[G0W0@ωB97X-D3(BJ)//ωB97X-D3(BJ)] gaseous GeH3(NHtBu), name: (tert-butylamino)germane: IE of occupied level 1, numbered from the top with degenerate levels merged = 8.9 eV, IE of occupied level 2, numbered from the top with degenerate levels merged = 11.5 eV, IE of occupied level 3, numbered from the top with degenerate levels merged = 11.9 eV, IE of occupied level 4, numbered from the top with degenerate levels merged = 12.1 eV, IE of occupied level 5, numbered from the top with degenerate levels merged = 12.3 eV, IE of occupied level 6, numbered from the top with degenerate levels merged = 12.7 eV
[HSE06] C in Fd-3m, Sn on C's site next to a vacancy of C, charge +1, spin 1/2, about C2h symmetry, nucleus: Sn with 6 C at 2.09 to 2.10 Å, part of the defect, 2.09 Å from the atom with the most spin (remark: the isotropic part lacks core polarization): isotropic component of the tin-119 hyperfine tensor = 1141 MHz, A_dip(¹¹⁹Sn) (A∥ = A_iso + 2A_dip) = -18.8 MHz
[r2SCAN on r2SCAN+rVV10 geometries] TiN(111), with a full layer of O in the places of the next N, and H on one O in three, N atom (in C12H35HfN4; bonded to H, 2 C and Hf; donating an H bond to O; one of 3 alike) of reacted Hf(NEtMe)4 (turned into C12H35HfN4 (with H3 from the slab, on O)), coverage 0.62 per nm² (remark: an idealized termination; other products may be lower; the hole is probably overscreened in this small cell): Bader atomic charge q(N) in the core-hole final state, hole charge counted = -1.23 e, number of electrons gained by the adsorbate on core-hole formation from Bader analysis, which overestimates the charge transfer = 0.54
[r2SCAN] Pt at the coincidence interface of Mo(110) with β-Si3N4(0001), most stable site, one solute atom per 1.05 nm², matched at 15:2 surface cells, rotated by 19.5°, Si3N4 strained by 3.6% and 1.5% (remark: an idealized interface, with no sites tried inside the Si3N4): shortest Pt–Si interatomic distance involving the solute = 2.32 Å, shortest Pt–Mo interatomic distance involving the solute = 2.62 Å, shortest Pt–N interatomic distance involving the solute = 3.19 Å, QTAIM charge of the Pt solute = -1.69 e, Voronoi volume VV of solute Pt = 15.8 Å³
[ωB97M-V//ωB97X-D3(BJ)] the gas-phase dissociative ionization e⁻ + ScEt2(OH) → ScEt(OH)⁺ + C2H5 + 2 e⁻ (remark: not checked against measurements): thermochemical threshold Eth(0 K) = 8.40 eV
[harmonic transition-state theory on RPBE//rev-vdW-DF2] loss of one H atom from a ligand of adsorbed Pt(acac)2 yielding Pt(CH3C(O)CHC(CH2)O)(acac)* and H* on Pt(111), acac: acetylacetonate: common logarithm of the rate constant of the back reaction in s⁻¹ per site, at 300 °C and unit coverages = 4.3, log10 of the reactive sticking coefficient at 300 °C = -22.8
[PBEsol] (101) surface of α-cristobalite SiO2 with 4.9 Q³ silanols/nm², band of the O-H stretch of OH bonded to Hf (the 2nd highest in wavenumber of 3 such; one mode per cell) at the reacting site before the step Hf-O-H* + AlMe3 → Hf-O-AlMe2* + CH4 (earlier: HfCl4 binds at O-H and loses Cl as HCl, then H2O replaces the grafted group's Cl with OH, releasing HCl (three times)), simulation cell of 1.6 nm² (remark: such values missed their lab check in r2SCAN+rVV10): harmonic normal-mode frequency = 3752 cm^-1
[PBE0-D3(BJ)//ωB97X-D3(BJ)] Ti(CH2)Cl3 + H2 abstraction channel of the gas-phase H + Ti(CH3)Cl3 reaction (remark: the same calculation in ωB97M-V missed its lab check on activation energies): ΔH‡(298 K) relative to separated reactants on the doublet surface = 16.0 kJ mol⁻¹
[r2SCAN] In-doped MgZnO2 (Pmc2₁), 6.25% In_Zn, 1.3×10²¹ cm⁻³, ordered alloy, neutral dopants in a periodic supercell, undoped r2SCAN lattice parameters (remark: not checked against measurements): ⟨Δa/a⟩ expected on full cell relaxation = 0.470 %, εa, dopant-induced strain along a with the cell relaxed = 0.431 %, relative change in the b lattice constant if the cell were allowed to relax = 0.523 %, c-axis lattice strain upon cell relaxation = 0.457 %, solute lattice expansion coefficient (linear strain per solute number density) = 3.55 Å³, calculated band gap change due to dopant-induced lattice strain alone = -0.046 eV
[r2SCAN on HSE06 geometries] BN in F-43m, C on N's site next to a vacancy of N, charge +1, spin 1/2, about Cs symmetry, nucleus: N with 4 B at 1.56 to 1.57 Å, 6.64 Å from the atom with the most spin: ¹⁴N quadrupole coupling constant e²qQ/h = -0.06 MHz, Voronoi spin population of the atom = 0.006 electrons
[harmonic transition-state theory on rev-vdW-DF2] reaction CoF* → Co* + F* on the Co/Si-terminated CoSi2(110) surface (remark: this method missed its lab check on barriers): 200 °C forward rate constant, log10(k/s⁻¹) = 4.4, 300 °C forward rate constant, log10(k/s⁻¹) = 5.7, 400 °C forward rate constant, log10(k/s⁻¹) = 6.6, common logarithm of the rate constant of the back reaction in s⁻¹ per site, at 300 °C and unit coverages = -13.9
[TASK] Ga_i near the a-HfO2/a-InGaZn4O7 interface, 5.0 Å into the amorphous HfO2 from interface 1, bonded to 6 O at charge +3 (remark: one site in one model; shallow levels aren't counted): charge state stable throughout the band gap of amorphous InGaZn4O7 = 3 e
[rev-vdW-DF2] AlClI2/Ni2Al3(10-11) (Al-terminated): shortest Al_ads–Al_surf distance = 2.53 Å, shortest I–Al bond length between adsorbate and surface = 2.79 Å, intramolecular Al–Cl bond length of the adsorbed species = 2.13 Å, intramolecular Al–I bond length of the adsorbed species = 2.74 Å
[r2SCAN-D4//ωB97X-D3(BJ)] gas-phase dissociative ionization e⁻ + NbCl5(SMe2) → NbCl5 + Me2S⁺ + 2 e⁻ (remark: not checked against measurements): thermochemical threshold Eth(0 K) = 9.21 eV
[BEEF-vdW on rev-vdW-DF2 geometries] clean (1-102) facet of α-phase Al2O3, ordered monolayer of the alcohol C8H18O (R-OH → RO* + H*, R = octyl, H* on a surface anion), 2.74 × 10¹⁴ molecules/cm², 2 per cell (remark: not checked against measurements): energy of reaction per attached molecule starting from the unfunctionalised substrate and the gas (negative if downhill) = -1.92 eV
[HSEsol] rhombohedral LaAlO3, Hf atom occupying an Al lattice site next to a La vacancy defect, lowest formation energy configuration for each q (remark: rough, as the host's stress is far from linear; the supercell may bias an open shell's anisotropy; not checked against measurements): slope of defect formation energy vs. (001) biaxial tensile strain, charge state -1, Fermi level at VBM = -207 meV/%, lowest slope of formation energy vs. tensile strain among defect orientations, uniaxial stress along [100], charge -1, Fermi level at the valence band maximum = -184 meV/%, max. dE_f/dε over orientations (uniaxial stress ∥ [100], tensile ε > 0, q = -1, EF = E_VBM) = 41 meV/%